We ran evGW0@r2SCAN on LiO2Cl (Cmcm) (at 2 GPa) and found that its calculated band gap is 6.67 eV.
We ran DSH on tetragonal Na2MoF5 (P4/mmm, No. 123) (remark: not the ground state) and found that its calculated band gap is 6.50 eV.
We ran HSE on tetragonal CaGa6 (P4/mmm, No. 123) (in the SrGa6 lattice) and found that its calculated band gap is 0.00 eV.
When orthorhombic Eu2Fe4AsP3 (Amm2, No. 38) is calculated with HSEsol, the calculated band gap is 0.00 eV.